Simulation summary

Task: estimate the HSE06 on r²SCAN geometries result for an O atom (bonded to 1 In and 2 Zn; 2.64 Å from the defect) at interstitial H (charge +1; as a hydroxyl; nearest metals Zn at 2.4 Å, Zn at 2.5 Å, In at 2.7 Å, Ga at 3.5 Å and In at 3.6 Å) in amorphous InGaZnO4 of low density (5.24 g/cm³) (remark: such values missed their lab check; a learned potential made the glass).
Answer: C_Q(¹⁷O) 5.01 MHz

Q: What does ωB97M-V//r²SCAN+rVV10 give for the reaction O-SiH2(NHtBu)* + H2O → O-SiH2(OH)* + tBuNH2 (co-reactant's ligand exchange; following O-H* + SiH2(NHtBu)2 → O-SiH2(NHtBu)* + tBuNH2; the grafted Si is bonded to one O of the surface) on amorphous SiO₂ with 4.1 OH/nm² (1.45 nm² supercell) (remark: not checked against measurements; one patch of a glass that a learned potential made; the by-product is still bonded)?
A: The reaction energy to the adsorbed product state, referenced to the separated reactants, before desorption is -0.40 eV and the desorption energy E_des (gaseous product) is 0.21 eV.

Task: estimate the r²SCAN+rVV10 result for the reaction Si-H* + Si2H6 → Si-SiH3* + SiH4 (ligand exchange on a hydrogen-ended surface) on Si(100)-(2×1):H (one H per dimer atom) (cell area 1.18 nm²).
Answer: ZPVE correction to ΔE‡ referenced to the adsorbed reactants -0.07 eV, ΔZPE (separated reactants → transition state) -0.03 eV, ZPE correction to the pre-reaction adsorption energy 0.04 eV and ZPE contribution to ΔE_rxn (separated products relative to separated reactants) -0.01 eV